Calculated properties

Ni$_2$Cu$_4$Al$_9$ (space group P$\bar{3}$m1, trigonal), Co dopant on a Ni site ($\mathrm{Co_{Ni}}$), 1 in 6; PET-OMat-S (machine-learned potential); substitutional energy 0.09 eV
Ag2HgGeS2Se2 (space group Fmm2), Cl substituting for Se, 1 in 8; DFT (PBEsol) (remark: doubtful); substitutional energy -0.07 eV
V$_3$B$_2$ (space group P4/mbm, tetragonal), Ge dopant on a vanadium site ($\mathrm{Ge_{V}}$) (12-fold site), 1 in 18; PET-OMat-S (machine-learned potential); substitutional energy 1.14 eV
SrAuF4 (space group I4/mcm), Se substituting for F, 1 in 16; SevenNet-l3i5 (machine-learned potential); substitutional energy 3.32 eV